Computed values

(101̄0) AlSbO₃ surface [No. 160] by r2SCAN+rVV10 => surface energy σ 1.2 J/m^2
BaS₃ [No. 113] by an optimally tuned hybrid (PBE-based) => optimally tuned short-range exact-exchange fraction 28.5 %, spread Ω of the Wannier function used in the optimal tuning 2.43 Å²
Nb2Te [P4/nmm] by r2SCAN with the coupling to phonons => r2SCAN Sommerfeld coefficient 13.64 mJ/(mol K²)
Ca₂SnGe₂ [No. 127] by r²SCAN => mass density 4.66 g/cm3, energy above the convex hull of competing phases 19 meV atom⁻¹, cohesive energy per atom 3.65 eV atom⁻¹, density of states at the Fermi energy 0.39 per eV per atom
MgCo₇B₁₆O₃₂ [No. 5] by r2SCAN+U => maximum local moment m_max 2.63 μB, spontaneous magnetization 0.08 T, magnetic energy difference ΔE = E_other − EFM (lowest-energy other order) -5 meV per magnetic atom
olivine-type BeAl₂O₄ by r²SCAN => donor level depth EC − ED (hydrogenic model) 103.6 meV, effective Bohr radius of a hydrogenic donor 7.9 angstrom, effective static dielectric constant seen by a point charge 8.8
orthorhombic LaInO₃ [No. 62] by r2SCAN+rVV10, averaged at 300 K => mean hole effective mass mh* 1.33 m_e
Ca₁₆GeMo₁₅O₄₈ [No. 2] by r2SCAN+U => bulk modulus 180 GPa
CaSnTeO6 [P312] by r²SCAN => calculated bandgap 3.5 eV
Pt₆ZnIn [No. 225] by r²SCAN => bulk modulus 226 GPa
Be2GeSiN4 [Pc] by HSE => net magnetization 0.0 μ_B/atom
ilmenite CdTiO3 [R-3], (0001) surface by r²SCAN => ΔE_H* (anion site) 0.38 eV
TlAsO3 [R-3] by r2SCAN+rVV10 => net magnetization 0.0 μ_B/atom
HfTiPd6 [P63/mmc], interstitial B by r²SCAN => binding energy Eb of one inserted B atom -1.34 eV, V(host + one B atom) − V(host) 11.3 Å3, net cell magnetic moment change ΔM for one added B atom 0.00 μB
(011̄2) CaZr(BO₃)₂ surface [No. 148] by r²SCAN => H₂O adsorption energy (ΔE_ads) at a cationic metal or metalloid center -0.90 eV, NH₃ adsorption energy (ΔE_ads) at a cationic metal or metalloid center -0.92 eV, ΔΔE_ads(H₂O − NH₃) at a metal/metalloid ion site 0.03 eV
(011) LaAu₃Sn₂ surface [No. 71] by r²SCAN => r²SCAN ΔE_ads(H) -0.29 eV, r²SCAN ΔE_ads(Cl) -1.34 eV, r2SCAN-calculated ΔΔE_ads(H − Cl) 1.05 eV
(101̄0) Re₂B₃ surface [No. 194] by r²SCAN (remark: on (10−10), nearest to Re) => energy of dissociatively adsorbed CH₄ with adjacent fragments, using the r²SCAN functional -1.08 eV
ordered Mg₀.₂₅Zn₀.₇₅O [No. 31] by r2SCAN+rVV10 => mass density 5.03 g/cm3, energy above the convex hull of competing phases 31 meV atom⁻¹, cohesive energy per atom 4.24 eV atom⁻¹
Cd₂TeO₅ [No. 15] by the study of doping limits (r2SCAN, against HSE06's band edges) => depth of the n-type pinning level below the bottom of the conduction band -0.65 eV, E_pin(p-type) − E_VBM 1.53 eV, min(n-type doping limit below CBM, p-type doping limit above VBM) -0.65 eV
(011) Li₂PdO₂ surface [No. 71] by r²SCAN => ionization energy 3.9 eV
lorenzenite (Na₂Ti₂Si₂O₉) by HSE => calculated bandgap 5.1 eV
Y2MnCo2 [Cmce] by r²SCAN => volume 19 Å³/atom
SrSn₃Se₄ [No. 166] by r²SCAN => modulus of rigidity 30 GPa, E-modulus 74 GPa
(001) Sc₂Br₃ surface [No. 12] by HSE06, as a correction to r2SCAN+rVV10 (remark: about 0.7 eV less on a face of like energy) => ionization potential from the HSE06 hybrid functional 4.83 eV, electron affinity (EA) from the HSE06 hybrid functional 3.74 eV
Ta₃Cu₂N [No. 213] by r²SCAN => mass density 14.01 g/cm3, energy above the convex hull of competing phases 62 meV atom⁻¹, cohesive energy per atom 6.56 eV atom⁻¹, density of states at the Fermi energy 0.62 per eV per atom
(010) La₁₂Y₁₁GaO₂₄(O₂)₁₂ surface [No. 8] by r²SCAN (remark: perhaps lowered by a distortion) => surface energy σ 1.1 J/m^2
Ca₅(BO₃)₃F [No. 8] by r²SCAN => percentage of total facet area from the dominant form in the equilibrium morphology 36 %
(311) ZnAl₂O₄ spinel surface [No. 227] by r²SCAN (remark: may be polar) => surface energy σ 2.0 J/m^2
Hf₂AlN MAX phase, isolated F solute atom by GGA-PBEsol => enthalpy of solution of F substituting for N -1.36 eV, heat of solution of fluorine on the nitrogen sublattice at the solubility limit 3.24 eV, misfit volume of substitutional fluorine on the nitrogen sublattice 1.9 Å3
RbCu₂TaTe₄ [No. 40] by r2SCAN+rVV10 => mass density 6.08 g/cm3, energy above the convex hull of competing phases -5 meV atom⁻¹, cohesive energy per atom 3.96 eV atom⁻¹
Ag₃PO₄ [No. 218] by HSE => calculated smallest direct band-gap energy Eg,dir 1.91 eV
Ti₄NbC₄ [No. 87] by r²SCAN => modulus of rigidity 159 GPa, E-modulus 385 GPa